First-principles data

- the gas-phase ion-pair formation e⁻ + GeF2(OH)2 → GeF(OH)2⁺ + F⁻ + e⁻: B2GP-PLYP-D3(BJ)//ωB97X-D3(BJ) (remark: not checked against measurements) E_th (thermochemical, 0 K) 10.43 eV
- O atom elimination from MoO2(NH2)2 upon gas-phase electron capture to leave the MoO(NH2)2⁻ anion: ωB97M-V//ωB97X-D3(BJ) (remark: not checked against measurements) E_th (thermochemical, 0 K) 5.54 eV
- the gas-phase dissociative electron attachment e⁻ + AlCl(NMe3) → AlCl⁻ + NMe3: B2GP-PLYP-D3(BJ)//ωB97X-D3(BJ) (remark: not checked against measurements) E_th (thermochemical, 0 K) 0.55 eV
- gas-phase reaction e + CdH → Cd⁺ + H + 2e: B2GP-PLYP-D3(BJ)//ωB97X-D3(BJ) (remark: not checked against measurements) E_th (thermochemical, 0 K) 9.46 eV
- reaction SnH2(NH3)(g) + e⁻ → SnH2⁻(g) + NH3(g): ωB97M-V//ωB97X-D3(BJ) (remark: not checked against measurements) E_th (thermochemical, 0 K) -0.34 eV
- gas-phase dissociative electron attachment e⁻ + AlMe2(NHMe) → AlMe2 + NHMe⁻: B2GP-PLYP-D3(BJ)//ωB97X-D3(BJ) (remark: not checked against measurements) E_th (thermochemical, 0 K) 3.97 eV
- Br⁺ fragment ion production via e⁻ + IrCl2Br → IrCl2 + Br⁺ + 2e⁻ in the gas phase: CCSD(T)//ωB97X-D3(BJ) (remark: not checked against measurements) E_th (thermochemical, 0 K) 13.64 eV
- gas-phase ion-pair formation e⁻ + HfMeCl2 → HfMeCl⁺ + Cl⁻ + e⁻: PBE0-D3(BJ)//ωB97X-D3(BJ) (remark: not checked against measurements) E_th (thermochemical, 0 K) 8.60 eV
- loss of F⁻ from GeF4(OH2) on gas-phase electron attachment to leave neutral GeF3(OH2): ωB97M-V//ωB97X-D3(BJ) (remark: not checked against measurements) E_th (thermochemical, 0 K) 1.80 eV
- gas-phase dissociative electron attachment e⁻ + GaCl2(dmae) → GaCl2⁻ + dmae, dmae: 2-dimethylaminoethoxo: B2GP-PLYP-D3(BJ)//ωB97X-D3(BJ) (remark: not checked against measurements) E_th (thermochemical, 0 K) 1.99 eV
- loss of F⁻ from C2F5COF on gas-phase electron attachment to leave neutral CF3CF2CO, parent molecule: pentafluoropropionyl fluoride: PBE0-D3(BJ)//ωB97X-D3(BJ) (remark: not checked against measurements) E_th (thermochemical, 0 K) 1.77 eV
- gas-phase ion-pair formation e⁻ + ZnCl(OEt) → ZnCl⁻ + OEt⁺ (rearranged) + e⁻: B2GP-PLYP-D3(BJ)//ωB97X-D3(BJ) (remark: not checked against measurements) E_th (thermochemical, 0 K) 7.71 eV
- the gas-phase ion-pair formation e⁻ + SiF(OMe)3 → SiF(OMe)2⁺ + OCH3⁻ + e⁻: r²SCAN-D4//ωB97X-D3(BJ) (remark: not checked against measurements) E_th (thermochemical, 0 K) 10.61 eV
- reaction WCl3(OH)(g) + e⁻ → WCl3⁻(g) + OH(g): ωB97M-V//ωB97X-D3(BJ) (remark: not checked against measurements) E_th (thermochemical, 0 K) 2.32 eV
- Br atom elimination from CBr2 upon gas-phase electron capture to leave the CBr⁻ anion: PBE0-D3(BJ)//ωB97X-D3(BJ) (remark: not checked against measurements) E_th (thermochemical, 0 K) 1.20 eV
- loss of F⁻ from BF(OH)2 on gas-phase electron attachment to leave neutral B(OH)2: PBE0-D3(BJ)//ωB97X-D3(BJ) (remark: not checked against measurements) E_th (thermochemical, 0 K) 3.81 eV
- H⁺ fragment ion production via e⁻ + AlH(AsH3) → Al(AsH3) + H⁺ + 2e⁻ in the gas phase: PBE0-D3(BJ)//ωB97X-D3(BJ) (remark: not checked against measurements; the neutral has a lower form) E_th (thermochemical, 0 K) 16.46 eV
- gas-phase electron-impact dissociative ionization e + PH2Br → PHBr⁺ + H + 2e: r²SCAN-D4//ωB97X-D3(BJ) (remark: not checked against measurements) E_th (thermochemical, 0 K) 12.20 eV
- the gas-phase ion-pair formation e⁻ + GaI3 → GaI2⁺ + I⁻ + e⁻: B2GP-PLYP-D3(BJ)//ωB97X-D3(BJ) (remark: not checked against measurements) E_th (thermochemical, 0 K) 7.21 eV
- I atom elimination from IrI4 upon gas-phase electron capture to leave the IrI3⁻ anion: ωB97M-V//ωB97X-D3(BJ) (remark: not checked against measurements; a ground state's spin is unsure) E_th (thermochemical, 0 K) -2.12 eV
- gas-phase dissociative electron attachment e⁻ + RuMe(CO) → Ru(CO)⁻ + CH3: r²SCAN-D4//ωB97X-D3(BJ) (remark: not checked against measurements) E_th (thermochemical, 0 K) 1.06 eV
- OAc⁻ formation from gaseous Rh(OAc)3 by electron-induced ion-pair dissociation, leaving Rh(OAc)2⁺: ωB97M-V//ωB97X-D3(BJ) (remark: not checked against measurements; a ground state's spin is unsure) E_th (thermochemical, 0 K) 8.44 eV
- gas-phase dissociative attachment (e + Zn(SH)2 → SH⁻ + Zn(SH)): CCSD(T)//ωB97X-D3(BJ) (remark: not checked against measurements) E_th (thermochemical, 0 K) 1.41 eV
- CO⁺ + FeCl2 + 2e⁻ fragmentation channel of gas-phase FeCl2(CO) under electron impact: B2GP-PLYP-D3(BJ)//ωB97X-D3(BJ) (remark: not checked against measurements) E_th (thermochemical, 0 K) 14.53 eV
- the gas-phase ion-pair formation e⁻ + YMe2(OH) → YMe2⁺ + OH⁻ + e⁻: ωB97M-V//ωB97X-D3(BJ) (remark: not checked against measurements) E_th (thermochemical, 0 K) 9.48 eV
- gas-phase ion-pair formation e⁻ + Si(OMe)3(OAc) → Si(OMe)3⁺ + OAc⁻ + e⁻: B2GP-PLYP-D3(BJ)//ωB97X-D3(BJ) (remark: not checked against measurements) E_th (thermochemical, 0 K) 8.19 eV
- gas-phase dissociative electron attachment e⁻ + MgH(OEt) → MgH⁻ + OEt: B2GP-PLYP-D3(BJ)//ωB97X-D3(BJ) (remark: not checked against measurements; a structure keeps a stray imaginary mode) E_th (thermochemical, 0 K) 3.46 eV
- gas-phase dissociative ionization e⁻ + SiMe3F → SiMe2F⁺ + CH3 + 2 e⁻: B2GP-PLYP-D3(BJ)//ωB97X-D3(BJ) (remark: not checked against measurements) E_th (thermochemical, 0 K) 10.67 eV
- the gas-phase dissociative ionization e⁻ + Pd(allyl)H → PdH⁺ + allyl + 2 e⁻: CCSD(T)//ωB97X-D3(BJ) (remark: not checked against measurements) E_th (thermochemical, 0 K) 10.82 eV
- CF3⁻ formation from gaseous In(CF3)2 by electron-induced ion-pair dissociation, leaving In(CF3)⁺: ωB97M-V//ωB97X-D3(BJ) (remark: not checked against measurements) E_th (thermochemical, 0 K) 7.19 eV
- the gas-phase dissociative electron attachment e⁻ + GeFBr → GeF + Br⁻: B2GP-PLYP-D3(BJ)//ωB97X-D3(BJ) (remark: not checked against measurements) E_th (thermochemical, 0 K) 0.37 eV
- gas-phase electron-impact dissociative ionization e + WO2S → WO2⁺ + S + 2e: ωB97M-V//ωB97X-D3(BJ) (remark: not checked against measurements) E_th (thermochemical, 0 K) 13.14 eV